DFT-r2SCAN gives Ti substituting for Pt in CoPt3 in Pm-3m (1 in 24) a near-Fermi-level density of states (DOS, window half-width ≈ 0.4 eV) of 0.735 states/eV per atom, a DOS spin polarization near EF of -25.15 % and a largest atomic spin magnetic moment of 2.264 Bohr magnetons.
DFT-PBEsol gives the (11-20) face of potassium barium antimonide (KBaSb) in P6_3/mmc (11.9-Å-thick slab) an E_surf of 0.44 J/m^2.
DFT-PBEsol predicts that Ti2Pd5 in C2/c (remark: without LO-TO splitting) has a highest Γ-point phonon frequency of 249 cm-1.
DFT (LDA) gives the point defect B_C (next to 2 Nb and 2 Si) in NbSi2C3 in Cm (1-in-15 replacement) (remark: doubtful: it includes the strain energy of another functional's geometry) a substitution energy of 0.57 eV.
DFT-HSE06 gives La6Pd12PtZn4 intermetallic in Amm2 (middle one of the dopant pairs) (remark: doubtful: it includes the strain energy of another functional's geometry) a pair interaction energy E_int (negative values indicate attraction) of 0.541 eV.
DFT-r2SCAN predicts that strontium molybdenum fluoride (SrMoF6) in Fm-3m has a V/N of 20.8 Å^3/atom.
DFT-HSE06 predicts that the point defect Sb_Sc (site 1 of 2) in scandium sulfide (Sc2S3) in Fddd (1-in-16 replacement) has a lattice parameter a of 7.425 Å, a lattice constant b of 10.48 Å, a c-axis lattice parameter of 22.28 Å, a mean distance between the dopant and its 6 nearest neighbours of 2.689 Å and a volume change per atom of 1.572 %.
DFT-r2SCAN predicts that Cs2Ti2Te3Se in P1 has a magnetic moment per atom of 0.25 μB per atom.
DFT-HSE06 gives the (010) surface of Pt5Cu7 in C2/m (12.1 Å film) a calculated band gap of 0.00 eV.
r2SCAN+SOC predicts that the neutral point defect V_Pt (site 2 of 3) in yttrium platinum copper germanide (Y2Pt4CuGe3) in P-4m2 (30-atom cell, chemical potentials of the pure elements) (remark: doubtful: it includes the strain energy of another functional's geometry) has a formation energy E_f of 1.08 eV.
WC predicts that the (11-20) face of ordered ScTe0.5Se0.5 in P-6m2 (9.7-Å-thick slab) has a work function of 3.09 eV.
vdW-DF-cx predicts that the neutral point defect V_Sb (site 1 of 5) in Al4In2PSb5 in P1 (24-atom cell, chemical potentials of the pure elements) (remark: doubtful: it includes the strain energy of another functional's geometry) has a formation energy E_f of 2.80 eV.
DFT-r2SCAN gives powellite (MoCaO4) an average electron effective mass of 2.73 m_e.
SCAN+rVV10 gives the point defect Hf_Sc (10-fold site) in Sc2PdZn5 intermetallic in P2_1/m (1-in-8 replacement) (remark: doubtful: it includes the strain energy of another functional's geometry) a substitution energy of 0.53 eV.
DFT-HSE06 predicts that indium aluminum oxide (InAlO3) in R3c has a V/N of 10.1 Å^3/atom.
DFT-PBEsol gives the (001) surface of Mg2Si in Pnma (4.0 Å film) a near-Fermi-level density of states (DOS, window half-width ≈ 0.2 eV) of 0.138 states/eV per atom.
revTPSS gives Bi substituting for Mg in MgIn2SnAs4 in I-42m (1 in 5) a calculated width of the largest electronic gap close to EF of 0.358 eV and a calculated energy of the lowest unoccupied state relative to the highest occupied state of 0.000 eV.
DFT-PBEsol gives the neutral point defect V_Co (6-fold site) in cobalt nickel selenide (Co5NiSe8) in I-4m2 (28 atoms per supercell) a near-Fermi-level density of states (DOS, window half-width ≈ 0.4 eV) of 0.623 states/eV per atom.
r2SCAN50 predicts that gadolinium oxide (Gd7O12) in R-3 (remark: doubtful: the cells may be in different spin or electronic states, so their differences needn't come from the stated change) has a calculated width of the largest electronic gap close to EF of 4.209 eV.
HSEsol predicts that a neutral Sn interstitial in Hf5Sn3 in P63/mcm (32-atom cell) has a near-Fermi-level density of states (DOS, window half-width ≈ 0.4 eV) of 0.370 states/eV per atom.
HSEsol predicts that scandium aluminum nitride (Sc6AlN7) in C2/m has a calculated band gap of 1.06 eV.
AM05 gives the point defect Sb_W in barium tungsten oxide (Ba3W2O9) in R-3c (1-in-4 replacement) a net spin magnetic moment per cell of 0.992 Bohr magnetons and a largest atomic spin magnetic moment of 0.111 Bohr magnetons.
optB88-vdW gives tantalum niobium molybdenum carbide (Ta4NbMo2C7) in Cm a near-Fermi-level density of states (DOS, window half-width ≈ 0.4 eV) of 0.406 states/eV per atom.
DFT (LDA) gives the (010) face of gold zinc germanide (Au4ZnGe) in Fddd (11.3-Å-thick slab) a work function of 5.03 eV.